Simulation summary

## AlC2NbTi2 (P3m1), under 9 GPa
SevenNet-0 (machine-learned potential) results
V/N: 12.5 Å3/atom

## ZrC (P63mc), on the lattice of SnC
DFT (PBEsol) results
remark: without LO-TO splitting
highest-frequency Γ mode without LO–TO splitting: 649 cm⁻¹

## YSc2In3N6 (P3m1), -1% biaxial strain in the (0001) plane
DFT (PBEsol) results
perpendicular strain ε⊥ along the (0001) normal: 0.571 %

## HfTi4N5 (R-3m), +0.75% uniaxial strain along [11-20]
SevenNet-l3i5 (machine-learned potential) results
elastic strain energy: 0.558 meV atom⁻¹
uniaxial stress (tension positive): 2.369 GPa

## BiGeSbSe4 (Cm)
PET-OMat-S (machine-learned potential) results
remark: doubtful: it includes the strain energy of another functional's geometry
ΔHf: -0.27 eV per atom

## Al2BiLaO6 (I-42m), +3.6% biaxial strain parallel to (001)
r2SCAN meta-GGA results
elastic strain energy: 25.77 meV atom⁻¹
mean in-plane stress σ∥ (positive = tensile): 10.16 GPa

## AlCo (P-6m2)
DFT (PBE) results
V/N: 12.3 Å3/atom

## MoNbO8V2 (Cmmm), uniaxial [001] strain of +0.8%
PET-OMat-S (machine-learned potential) results
remark: doubtful: it relaxed to a cell whose proportions differ from the given one's by over 8%
V/N: 11.4 Å3/atom